- Fr2RbK3H6 (Cm): TASK calculated band gap 4.68 eV
- ordered GaSb0.75P0.25 (P-43m), -4.5% uniaxial strain along [111], other dimensions held: HISS (remark: doubtful) calculated band gap 0.80 eV
- AuGeTaO5 (C2/c), on the lattice of AgGeTaO5: HSE06 calculated band gap 2.52 eV
- Rb2NaScCl6 (Fm-3m), on the lattice of Rb2NaAlCl6: r2SCAN calculated band gap 4.47 eV
- inverse Heusler Mn2RuSn, -1.5% biaxial strain in the (111) plane, other dimensions held: LDA calculated band gap 0.00 eV
- WMoRu5Cu (Amm2): HSE06 calculated band gap 0.00 eV
- MgSiO3 (Ibam), +2.25% shear strain between [001] and [010]: DD-r²SCANH calculated band gap 8.82 eV [experiment: unstrained MgSiO3 (enstatite, Pbca): band gap 8.8 eV (300 K, normal-incidence specular reflectance)]
- In4Sb3N (P-43m): HISS calculated band gap 0.00 eV
- LaY2LuO6 (P3m1): HSE06 calculated band gap 5.55 eV
- Pt2Al (Fm-3m): HSE06 calculated band gap 0.00 eV
- Zr2Ti2GeSi (P4mm), -1% biaxial strain in the (001) plane: AM05 calculated band gap 0.00 eV
- cubic KZnF3, +1.5% biaxial strain in the (001) plane: GW (G0W0 from r²SCAN) calculated band gap 7.80 eV